| Compound | Case | Theory | Remark | Isotropic ¹⁴N hyperfine coupling a [MHz] | Axial ¹⁴N hyperfine coupling b (A∥ = a + 2b) [MHz] |
|---|---|---|---|---|---|
| w-aluminum nitride | (Zr_Al + O_N) complex, charge -1, spin 1/2, about Cs symmetry, nucleus: N with 3 Al at 1.85 to 1.88 Å and 1 Zr at 2.12 Å, 2.12 Å from the atom with the most spin, mean of 2 alike | r²SCAN on HSE06 geometries | in a test radical the isotropic part was over 25% off the all-electron value | 2.03 | 1.39 |